formula  space group  theory  net magnetic moment μ [μB/atom]
Al$_3$C$_4$Ca$_2$  R-3m, no. 166  r2SCAN  0.00